[LAK ΔSCF on r2SCAN geometries] a-InGaZnO₄, O atom (neighbours Ga at 1.93 Å (which has 4 O), In at 2.16 Å (5 O), In at 2.17 Å (6 O), In at 2.34 Å (6 O); 2.5 Å from the defect) at an O vacancy (charge 0; the missing O was bonded to 3 In and 1 Ga; nearest metals In at 1.8 Å, In at 2.0 Å, In at 2.2 Å, Ga at 2.4 Å and Ga at 3.3 Å) (remark: not checked against measurements; a learned potential made the glass): O 1s BE shift vs. mean O BE of the defect-free film = 0.11 eV